First-principles data

| crystal | space group | case | method | remark | result |
|---|---|---|---|---|---|
| Ag | Fm-3m, No. 225 | 1/6[11-2](111) slip | PBEsol on r2SCAN geometries | not checked against measurements | unstable stacking fault energy (relaxed only along the normal) 121 mJ/m²; fault energy after the whole slip (relaxed only along the normal) 26.0 mJ/m² |
| AlAs | F-43m, No. 216 | 1/6[11-2](111) slip, glide-set plane, p-type with a carrier density of 10×10²⁰ cm^-3 | PBEsol on r2SCAN geometries | not checked against measurements | unstable stacking fault energy (relaxed only along the normal) 988 mJ/m²; fault energy after the whole slip (relaxed only along the normal) 15.0 mJ/m² |
| CoSi2 | Fm-3m, No. 225 | 1/2[1-10](111) slip, cut at d = 1.49 Å, in-plane biaxial strain ε∥ = −2% (tension positive) | RPBE on r2SCAN geometries | not checked against measurements | unstable stacking fault energy (relaxed only along the normal) 1907 mJ/m² |
| AlSb | F-43m, No. 216 | 1/2[1-10](111) slip, shuffle-type slip, 10×10²⁰ e⁻/cm³ of free carriers | r2SCAN meta-GGA | not checked against measurements | unstable stacking fault energy (also relaxed sideways) 633 mJ/m²; fraction of the slip at the energy's maximum (also relaxed sideways) 0.5 |
| GaAs | P63mc, No. 186 | 1/3[2-1-10](0001) slip, shuffle-set slip | PBEsol on r2SCAN geometries | not checked against measurements | unstable stacking fault energy (also relaxed sideways) 1065 mJ/m² |
| BeSe | F-43m, No. 216 | 1/2[1-10](111) slip, cut through the narrowly spaced double layer, i.e. the glide set | r2SCAN meta-GGA | not checked against measurements | unstable stacking fault energy (also relaxed sideways) 982 mJ/m²; fraction of the slip at the energy's maximum (also relaxed sideways) 0.75 |
| InSb | F-43m | slip by 1/2[1-10] on (111), in the shuffle set, under 2% tensile biaxial strain in the plane | r2SCAN meta-GGA | not checked against measurements | unstable stacking fault energy (relaxed only along the normal) 769 mJ/m²; fraction of the slip at the energy's maximum (relaxed only along the normal) 0.5; greatest restoring stress (relaxed only along the normal) 5.53 GPa |
| ZnS | F-43m | slip by 1/2[1-10] on (110) | PBEsol on r2SCAN geometries | not checked against measurements | unstable stacking fault energy (also relaxed sideways) 1005 mJ/m² |
| TiB2 | P6/mmm, No. 191 | 1/3[2-1-10](01-11) slip, interlayer distance across the slip plane: 1.35 Å | r2SCAN meta-GGA | not checked against measurements | unstable stacking fault energy (relaxed only along the normal) 4757 mJ/m²; fraction of the slip at the energy's maximum (relaxed only along the normal) 0.5; greatest restoring stress (relaxed only along the normal) 52.70 GPa |
| CdTe | F-43m, No. 216 | 1/2[1-10](111) slip, cut through the narrowly spaced double layer, i.e. the glide set | HSE06 on r2SCAN geometries | not checked against measurements; the cell has little or no gap | unstable stacking fault energy (relaxed only along the normal) 1634 mJ/m² |
| RuSi | Pm-3m | slip by 1/2[1-11] on (110) | LDA on r2SCAN geometries | not checked against measurements; the energy rises all the way to the end | unstable stacking fault energy (relaxed only along the normal) 1568 mJ/m² |
| InAs | F-43m | slip by 1/2[1-10] on (111), in the shuffle set, under 3% compressive strain along the plane's normal, counting the work against that constant stress | r2SCAN meta-GGA | not checked against measurements | unstable stacking fault energy (also relaxed sideways) 724 mJ/m²; fraction of the slip at the energy's maximum (also relaxed sideways) 0.5 |
| SnAu | P63/mmc, No. 194 | shear displacement by [0001] across the (11-20) plane, interlayer distance across the slip plane: 2.18 Å | LDA on r2SCAN geometries | not checked against measurements | unstable stacking fault energy (relaxed only along the normal) 570 mJ/m² |
| BN | F-43m, No. 216 | 1/2[1-10](111) slip, shuffle set, free-hole concentration of 10×10²⁰ cm⁻³ | HSE06 on r2SCAN geometries | not checked against measurements | unstable stacking fault energy (also relaxed sideways) 6993 mJ/m² |
| AlNi | Pm-3m, No. 221 | 1/2[1-11](110) slip, biaxially compressed by 2% in the plane | LDA on r2SCAN geometries | not checked against measurements | unstable stacking fault energy (also relaxed sideways) 788 mJ/m² |
| ZrSi2 | Cmcm, No. 63 | shear displacement by [100] across the (001) plane, 1.83 Å gap between the atomic planes sheared past each other, b as the long axis and c as the short axis | RPBE on r2SCAN geometries | not checked against measurements | unstable stacking fault energy (relaxed only along the normal) 1785 mJ/m² |
| MoSi2 | I4/mmm, No. 139 | 1/2[1-11](110) slip, 2.20 Å between the planes across the cut, 3% out-of-plane compressive strain, constant-stress enthalpy including the work done against the normal load | RPBE on r2SCAN geometries | not checked against measurements | unstable stacking fault energy (relaxed only along the normal) 2440 mJ/m² |
| GeO2 | P42/mnm, No. 136 | shear displacement by [100] across the (001) plane, interlayer distance across the slip plane: 1.44 Å | LDA on r2SCAN geometries | not checked against measurements; the crystal came apart on this path, so it's no barrier to slip | unstable stacking fault energy (also relaxed sideways) 5042 mJ/m² |
| AlIr | Pm-3m, No. 221 | shear displacement by [001] across the (110) plane, biaxially compressed by 2% in the plane | RPBE on r2SCAN geometries | not checked against measurements; the true top may lie between two points | unstable stacking fault energy (also relaxed sideways) 598 mJ/m² |
| BAs | F-43m, No. 216 | 1/2[1-10](111) slip, shuffle set, free-hole concentration of 10×10²⁰ cm⁻³ | PBEsol on r2SCAN geometries | not checked against measurements | unstable stacking fault energy (also relaxed sideways) 2695 mJ/m² |
| WC | P-6m2, No. 187 | 1/3[2-1-10](01-11) slip | r2SCAN meta-GGA | not checked against measurements | unstable stacking fault energy (also relaxed sideways) 2855 mJ/m²; fraction of the slip at the energy's maximum (also relaxed sideways) 0.4 |
| PtGe | Pnma, No. 62 | shear displacement by [010] across the (001) plane, slip between adjacent atomic layers 1.07 Å apart, cell setting with b < a < c | RPBE on r2SCAN geometries | not checked against measurements | unstable stacking fault energy (relaxed only along the normal) 1144 mJ/m² |
| AuCu | P4/mmm, No. 123 | 1/6[11-2](111) slip | PBEsol on r2SCAN geometries | not checked against measurements; the energy rises all the way to the end | unstable stacking fault energy (relaxed only along the normal) 222 mJ/m² |
| Ru | Fm-3m, No. 225 | 1/6[11-2](111) slip, 3% tensile strain normal to the plane, including the work done against the constant normal stress | LDA on r2SCAN geometries | not checked against measurements | unstable stacking fault energy (relaxed only along the normal) 535 mJ/m²; fault energy after the whole slip (relaxed only along the normal) -427 mJ/m² |
| Os | P63/mmc, No. 194 | 1/3[-12-10](10-11) slip | LDA on r2SCAN geometries | not checked against measurements | unstable stacking fault energy (relaxed only along the normal) 2290 mJ/m² |
| SiC | P63mc, No. 186 | 1/3[2-1-10](0001) slip, 4H structure, between shuffle planes, tensile normal strain of 3%, energy taken as an enthalpy under that constant normal stress | PBEsol on r2SCAN geometries | not checked against measurements | unstable stacking fault energy (relaxed only along the normal) 3696 mJ/m² |
| Ni2Si | Pnma | slip by [010] on (101), between atomic planes 0.77 Å apart, axes b < a < c | r2SCAN meta-GGA | not checked against measurements | unstable stacking fault energy (also relaxed sideways) 717 mJ/m²; fraction of the slip at the energy's maximum (also relaxed sideways) 0.43 |
| Pb | Fm-3m, No. 225 | 1/2[1-10](111) slip | r2SCAN meta-GGA | not checked against measurements | unstable stacking fault energy (relaxed only along the normal) 106 mJ/m²; fraction of the slip at the energy's maximum (relaxed only along the normal) 0.5; greatest restoring stress (relaxed only along the normal) 1.04 GPa |
| ZnO | P63mc, No. 186 | 1/3[-12-10](10-10) slip, d = 1.87 Å between the planes either side of the cut, nh = 10×10²⁰ cm^-3 | r2SCAN meta-GGA | not checked against measurements | unstable stacking fault energy (relaxed only along the normal) 1154 mJ/m²; fraction of the slip at the energy's maximum (relaxed only along the normal) 0.5; greatest restoring stress (relaxed only along the normal) 12.08 GPa |
| Ir | Fm-3m, No. 225 | 1/6[11-2](111) slip, 3% tensile strain normal to the plane, including the work done against the constant normal stress | PBEsol on r2SCAN geometries | not checked against measurements | unstable stacking fault energy (relaxed only along the normal) 579 mJ/m²; fault energy after the whole slip (relaxed only along the normal) 350 mJ/m² |
| TiSi2 | Cmcm, No. 63 | shear displacement by [10-1] across the (010) plane, slip between atomic layers separated by 1.58 Å, b > c > a | RPBE on r2SCAN geometries | not checked against measurements | unstable stacking fault energy (relaxed only along the normal) 1598 mJ/m² |
| GaNi | Pm-3m, No. 221 | shear displacement by [001] across the (110) plane | PBEsol on r2SCAN geometries | not checked against measurements | unstable stacking fault energy (also relaxed sideways) 368 mJ/m² |